At the MACE-MPA-0 (machine-learned potential) level, the (100) surface of Au3GaSn (P21/m) (10.9 Å film) shows a surface energy per unit area of 0.4 J/m².
At the r2SCAN+SOC level, neutral B at an interstitial site in zirconium copper carbide Zr4CuC2 (No. 63) (28-atom supercell, elemental reference states) (remark: doubtful: it includes the strain energy of another functional's geometry) shows a defect formation energy of 1.0 eV.
At the HSE06 hybrid DFT level, the beryllium zinc mercury telluride BeZn3HgTe5 (No. 1) shows an E_form of -0.5 eV per atom.
According to r2SCAN+SOC, neutral Au on the Sc site (site 2 of 2) in ScAuGa intermetallic (No. 187) (36 atoms per supercell) has a mean density of states in a window of roughly ±0.4 eV centred on E_F of 0.435 states/eV per atom.
According to PET-OMAD-S (machine-learned potential), the tungsten molybdenum carbide W5Mo2C7 (No. 187) has an E_form of -0.2 eV per atom.
At the DFT-LDA level, an ultrathin sheet of Ge2S3Se (remark: doubtful: it includes the strain energy of another functional's geometry) shows an E_form of -0.3 eV per atom.
According to PET-OMat-S (machine-learned potential), Lu replacing Ti in L12 TiIr3 (1 out of 8) has a substitution energy E_sub of 0.8 eV.
At the HISS level, the (11-20) surface of ScHfN (P3m1) (4.8 Å film) (remark: doubtful: it includes the strain energy of another functional's geometry) shows a surface energy per unit area of 2.1 J/m².